[spin-polarised G0W0@HSE06 (with r²SCAN+U's spin-orbit coupling added)] VCaSi₂O₆ [C2/c]: exchange splitting of the conduction band minimum from G0W0 on top of HSE06 including spin-orbit coupling = 0.00 eV, QP band gap E_g (G0W0/HSE06, with SOC) = 4.47 eV, energy of the lowest unoccupied d state above the CBM (G0W0 on HSE06, with SOC) = 1.66 eV
[r²SCAN] CuPdLaSi₂ [I4̄m2], (102) face: γ_surf = 1.35 J m⁻²
[r²SCAN] Sr2YSbO6 [P21/c], (10-1) surface: γ_surf = 1.36 J m⁻²
[r²SCAN] FeSi [P6/mmm]: largest site-resolved magnetic moment = 1.67 Bohr magnetons, magnetisation μ_0M = 0.00 T, absolute spin polarisation at the Fermi level = 0.00 %, E(lowest non-FM order) − E(FM) = -22.1 meV per magnetic atom [lab value: FeSi (phase not stated): saturation moment per atom 0.1 μB (5 K, disordered alloy, per Fe atom, magnetisation measurements)]
[r²SCAN] IrMnO₄ [Cmmm]: formation enthalpy = -1.44 eV per atom
[GGA-PBEsol] NdRhIn2 [Cmcm] (remark: 4f moments left out): net magnetic moment μ = 0.00 μ_B/atom
[r²SCAN] Ba₂Rb₂O₃ [R3̄m]: shear modulus of elasticity = 10 GPa, Young's modulus (Y) = 25 GPa
[r²SCAN] PdCrTi₂ [P4/mmm]: formation enthalpy = -0.31 eV per atom